First-principles data

Formula; Case; Theory; Remark; Result
Ni-terminated δ-Ni2Si(100) with Sn substituted for one Ni atom 3.8 Å below the surface; unit cell with b < a < c, Sn leaves the site during geometry optimization; rev-vdW-DF2; a host atom moved far off its site; "z(Sn) − z(top atoms of clean surface) -1.79 angstrom; off-center displacement of Sn 2.04 angstrom; nearest Sn–Ni separation 2.46 angstrom; nearest Sn–Si separation 2.66 angstrom; net charge on tin (Bader partitioning) 0.49 e; maximum host-atom displacement 1.49 angstrom"
Sn substituting for one Mo atom in the first layer of the Mo(110) surface; -; rev-vdW-DF2; -; "z(Sn) − z(top atoms of clean surface) 0.56 angstrom; off-center displacement of Sn 0.56 angstrom; nearest Sn–Mo separation 2.88 angstrom; net charge on tin (Bader partitioning) -0.23 e; maximum host-atom displacement 0.11 angstrom"
Sn in place of one Pt atom 1.0 Å below the Si-terminated PtSi(011) surface; axes b < a < c, Sn relaxes off the site; rev-vdW-DF2; -; "z(Sn) − z(top atoms of clean surface) 0.69 angstrom; off-center displacement of Sn 1.92 angstrom; nearest Sn–Pt separation 2.85 angstrom; nearest Sn–Si separation 2.98 angstrom; net charge on tin (Bader partitioning) 0.54 e; maximum host-atom displacement 0.47 angstrom"
Sn in place of one Ta atom 4.0 Å below the Al-terminated Al3Ta(110) surface; Sn relaxes off the site; rev-vdW-DF2; -; "z(Sn) − z(top atoms of clean surface) -3.09 angstrom; off-center displacement of Sn 0.88 angstrom; nearest Sn–Al separation 2.76 angstrom; nearest Sn–Ta separation 3.23 angstrom; net charge on tin (Bader partitioning) -1.03 e; maximum host-atom displacement 0.78 angstrom"
Sn substituting for one Al atom at a depth of 5.5 Å in Al-terminated γ-TiAl(110); planes indexed using the cell with four atoms; rev-vdW-DF2; -; "z(Sn) − z(top atoms of clean surface) -5.51 angstrom; off-center displacement of Sn 0.03 angstrom; nearest Sn–Al separation 2.84 angstrom; nearest Sn–Ti separation 2.88 angstrom; net charge on tin (Bader partitioning) -1.46 e; maximum host-atom displacement 0.10 angstrom"
Sn_Ta defect 3.3 Å beneath the Si-terminated (10-12) surface of TaSi2; -; rev-vdW-DF2; metastable, as a structure with a displaced host atom lies lower; "z(Sn) − z(top atoms of clean surface) -2.71 angstrom; off-center displacement of Sn 0.61 angstrom; nearest Sn–Si separation 2.70 angstrom; nearest Sn–Ta separation 3.01 angstrom; net charge on tin (Bader partitioning) 0.30 e; maximum host-atom displacement 0.98 angstrom"
Sn_Si in IrSi(011) (Si termination, depth 1.5 Å); unit cell with b < a < c; rev-vdW-DF2; metastable, as the impurity lies lower away from the site; "z(Sn) − z(top atoms of clean surface) -1.58 angstrom; off-center displacement of Sn 0.28 angstrom; nearest Sn–Ir separation 2.60 angstrom; nearest Sn–Si separation 2.75 angstrom; net charge on tin (Bader partitioning) 0.83 e; maximum host-atom displacement 0.42 angstrom"
single tin solute atom on a substitutional site 4.4 Å below the (111) surface of iridium; -; rev-vdW-DF2; -; "z(Sn) − z(top atoms of clean surface) -4.38 angstrom; off-center displacement of Sn 0.02 angstrom; nearest Sn–Ir separation 2.76 angstrom; net charge on tin (Bader partitioning) 1.05 e; maximum host-atom displacement 0.10 angstrom"
Sn_Si in NiSi2(111) (Si termination, depth 3.0 Å); -; rev-vdW-DF2; -; "z(Sn) − z(top atoms of clean surface) -2.93 angstrom; off-center displacement of Sn 0.11 angstrom; nearest Sn–Ni separation 2.47 angstrom; nearest Sn–Si separation 2.78 angstrom; net charge on tin (Bader partitioning) 0.54 e; maximum host-atom displacement 0.28 angstrom"